* Ba2ZrPbO6 (I4/m): PBEsol (remark: without LO-TO splitting) highest optical phonon frequency at Γ 719 cm^-1